Calculated properties

Crystal; Symmetry; System; Functional; Remark; Result
HfZrO4; Pc; F on O's site next to La on Zr's site, polar orthorhombic phase, Hf and Zr in alternate (001) planes, charge +1, spin 1/2, on the O site with 2 Hf and 1 Zr at a mean 2.11 Å, about C1 symmetry, nucleus: O with 1 O at 2.07 Å, 1 Hf at 2.09 Å, 1 Zr at 2.12 Å and 1 La at 2.32 Å, with the most spin; hybrid DFT (HSE06); a lower, rearranged state exists; "¹⁷O A_iso -61.2 MHz; uniaxial hyperfine constant b of the oxygen-17 nucleus (A∥ = a + 2b) -86.3 MHz; ¹⁷O quadrupole coupling constant -8.99 MHz; EFG asymmetry parameter η 0.39; spin density integrated over the atom's Voronoi cell 0.524 electrons; s-projected spin magnetization within the atom's PAW sphere 0.011 electrons"
ferroelectric orthorhombic HfO2; -; vacancy–magnesium defect pair (v(O)–Mg(Hf)), charge +1, spin 1/2, on the O site with 3 Hf at a mean 2.10 Å, about C1 symmetry, nucleus: O with 1 Mg at 2.06 Å and 3 Hf at 2.10 to 2.21 Å, 2.86 Å from the atom with the most spin; r²SCAN on HSE06 geometries; "this charge is never the stable one; the electron may be partly the host's own; in a test radical the isotropic part was over 25% off the all-electron value"; "¹⁷O A_iso -4.74 MHz; uniaxial hyperfine constant b of the oxygen-17 nucleus (A∥ = a + 2b) -4.69 MHz"
alpha-Al2O3; -; beryllium incorporated on the aluminum sublattice, charge +1, spin 1, about C1 symmetry, nucleus: O with 4 Al at 1.88 to 2.02 Å, 2.45 Å from the atom with the most spin; hybrid DFT (HSE06); -; "¹⁷O A_iso -11.5 MHz; uniaxial hyperfine constant b of the oxygen-17 nucleus (A∥ = a + 2b) -12.8 MHz; ¹⁷O quadrupole coupling constant -1.03 MHz; EFG asymmetry parameter η 0.85; spin density integrated over the atom's Voronoi cell 0.147 electrons; s-projected spin magnetization within the atom's PAW sphere 0.004 electrons"
baddeleyite (O2Zr); -; vacancy–calcium defect pair (v(O)–Ca(Zr)), charge -1, spin 1/2, on the O site with 3 Zr at a mean 2.09 Å, about C1 symmetry, nucleus: O with 3 Zr at 2.09 to 2.26 Å and 1 Ca at 2.34 Å, 4.54 Å from the atom with the most spin; DD-PBE0 on HSE06 geometries; -; "¹⁷O A_iso -4.34 MHz; uniaxial hyperfine constant b of the oxygen-17 nucleus (A∥ = a + 2b) -2.99 MHz; ¹⁷O quadrupole coupling constant 1.82 MHz; spin density integrated over the atom's Voronoi cell 0.037 electrons"